[r2SCAN+D3(BJ)] HfSnSe2Te2 (No. 164), neutral antisite Sn on the Se sublattice, 24-atom cell, from the pure elements: formation energy E_f = 1.92 eV
[PBEsol] Na3ErCl6 (No. 14), (0 1 0) surface plane, 7.3 Å film: IP = 6.70 eV